{"compound": "tungsten", "space_group": "Im3̄m, #229", "system": "under [111] uniaxial compressive stress", "method": "GGA-PBEsol", "compressive load per unit instantaneous area at 0.8% axial shortening [GPa]": 3.19, "compressive load per unit instantaneous area at 2% axial shortening [GPa]": 8.46, "compressive load per unit instantaneous area at 4% axial shortening [GPa]": 19.0, "compressive load per unit instantaneous area at 6% axial shortening [GPa]": 31.8, "compressive load per unit instantaneous area at 8% axial shortening [GPa]": 47.0, "compressive load per unit instantaneous area at 10% axial shortening [GPa]": 65.0}
{"compound": "titanium nitride", "space_group": "Fm3̄m, #225", "system": "under [110] uniaxial compressive stress", "method": "GGA-PBEsol", "remark": "past the first instability in r2SCAN", "compressive load per unit instantaneous area at 27% axial shortening [GPa]": 124.4, "compressive load per unit instantaneous area at 28% axial shortening [GPa]": 126.3}
{"compound": "lithium tantalate", "space_group": "R3c, #161", "system": "LiNbO₃ prototype, [101̄0] compression, all other stresses zero", "method": "RPBE", "remark": "the structure may change to another form before the highest stress; past the first instability in r2SCAN", "compressive load per unit instantaneous area at 21% axial shortening [GPa]": 50.4}
{"compound": "NiSi", "space_group": "Pnma", "system": "MnP-type structure, axes b < a < c, in compression along [100], other stresses relaxed", "method": "r²SCAN", "remark": "not well converged with the k-mesh, so an early peak may not be real", "compressive load per unit instantaneous area at 12% axial shortening [GPa]": 31.9, "compressive load per unit instantaneous area at 12.5% axial shortening [GPa]": 32.5, "compressive load per unit instantaneous area at 12.8% axial shortening [GPa]": 32.1, "compressive load per unit instantaneous area at 13% axial shortening [GPa]": 29.6, "compressive load per unit instantaneous area at 14% axial shortening [GPa]": 34.1}